Task: estimate the r2SCAN on HSE06 geometries result for a vacancy–gallium defect pair (v_{Mg}–Ga_{Mg}) in MgO (Fm-3m, cubic) (charge +2, spin 3/2, about C2v symmetry, nucleus: Mg with 6 O at 2.00 to 2.23 Å, 2.23 Å from the atom with the most spin, mean of 2 alike).
Answer: magnesium-25 quadrupole coupling constant eQV_zz/h 4.27 MHz and ∫(ρ↑ − ρ↓) dV over the atom's Voronoi cell 0.005 electrons

Q: What does PBEsol on HSE06 geometries give for a magnesium–lanthanum defect pair (Mg_{Al}–La_{Al}) in sapphire (Al2O3) (charge 0, spin 1/2, about C1 symmetry, nucleus: Mg with 6 O at 1.89 to 2.27 Å, part of the defect, 2.27 Å from the atom with the most spin) (remark: the sign means little, as η is near 1)?
A: The magnesium-25 quadrupole coupling constant eQV_zz/h is 8.20 MHz.